First-principles data

formula & functional & remark & electron barrier height [eV] & hole barrier height [eV] & experiment \\
\hline
Fm-3m Al(110)/F-43m GaP(110) interface & r²SCAN+rVV10 with HSE06 band edges & this method failed a lab check: a barrier's change between two metals on one substrate & 1.44 & 0.777 & Al on GaP: Schottky barrier for electrons 1.07 eV (300 K), Schottky barrier for holes 1.15 eV ((-1-1-1) face, 300 K, p-type, chemically etched surface) \\
CdSe(10-10) covered by W & r²SCAN with HSE06 band edges & this method failed a lab check: a barrier's change between two contacts on one III–V crystal; this method failed a lab check: a barrier's change between two nitrides or other such compounds on Si or Ge & -0.353 & 1.77 & - \\